Compound; System; Theory; Remark; Ru 3d5/2 core-electron binding energy (CEBE) from E_F on a scale anchored to one measured line [eV]; Ru 3d5/2 core-level shift with respect to the substrate line [eV]
Ru(0001) (clean surface); "surface Ru atom (bonded to H and 9 Ru; level with the adsorbate-free surface's top heavy atom; one of 2 alike) beside the adsorbed product of the step Et* → CH2=CH2* + H* (earlier: Et is adsorbed alone), coverage 0.99 per nm²"; RPBE ΔSCF on r2SCAN+rVV10 geometries; the product may have lower forms; 279.66; -0.34